Calculations on a nearest-neighbor V_O–C_O pair in monoclinic ZrO2 (P2_1/c, No. 14) (charge -1, spin 1/2, on the O site with 4 Zr at a mean 2.21 Å and the O site with 3 Zr at a mean 2.09 Å, about C1 symmetry, nucleus: Zr with 6 O at 2.04 to 2.28 Å, with the most spin) with r²SCAN on HSE06 geometries (remark: hardly checked against measurements for such a metal; much of the isotropic part may be the PAW potential's error; the isotropic part is numerically unsure by about 3 MHz; the orbital term is left out, and may be large; the isotropic part lacks core polarization; in a test radical the isotropic part was over 25% off the all-electron value) yield a ⁹¹Zr Fermi contact term A_iso of -96.1 MHz.
Calculations on a nearest-neighbor H_i–C_O pair in ZrHfO4 (Pc, No. 7) (polar orthorhombic phase, Hf and Zr in alternate (001) planes, charge 0, spin 1/2, on the O site with 2 Hf and 1 Zr at a mean 2.11 Å, about C1 symmetry, nucleus: Zr with 6 O at 2.05 to 2.29 Å and 1 C at 2.30 Å, 2.3 Å from the atom with the most spin) with HSE (remark: this charge is never the stable one; the isotropic part is numerically unsure by about 3 MHz; the isotropic part lacks core polarization) yield a ⁹¹Zr Fermi contact term A_iso of -60.1 MHz.